Calculated properties

Sn3GeO8 in P-4m2, +2% biaxial strain in the (110) plane
functional: DFT (PBEsol)
remark: without LO-TO splitting
highest optical phonon frequency at Γ: 753 cm^-1

rhombohedral Y2ZnFe3 in R-3m
functional: PET-OMat-S (machine-learned potential)
formation enthalpy: -0.08 eV atom⁻¹